At the PySCF (B3LYP, small basis) level, HF in the presence of trifluoroacetic acid (TFA) at 230 °C and 1000 Pa (remark: the pressure is the additive's, beside 1,000 Pa of HF) shows a fraction of the nitride etch rate due to the additive of 0.66, an E_TS (additive-assisted, on oxide) of 0.10 eV, a log10 of the nitride removal rate by etching (nm/min) of -1.95 and a log₁₀ of the selectivity S for nitride of 2.41.